DFT results

According to PBEsol, the As interstitial in Ge (germanium) (defect charge of -1) (remark: from a small supercell, whose images affect the defect strongly; the host's gap nearly or wholly closes in this functional) has a stretching force constant between As and Ge (the 7th nearest Ge) of 0.5 eV/Å².